First-principles data

| formula | space group | method | remark | energy of mixing from Zn3SiO5 and Mg3SiO5 in the P4/nmm structure [meV/atom] |
|---|---|---|---|---|
| Mg2ZnSiO5 | Cmme | DFT (r2SCAN) | doubtful: it includes the strain energy of another functional's geometry | 1.292 |
| ordered Mg2.5Zn0.5SiO5 | C2/m | SevenNet-l3i5 (machine-learned potential) | doubtful: the cell and its end members may not have kept one structure | -0.293 |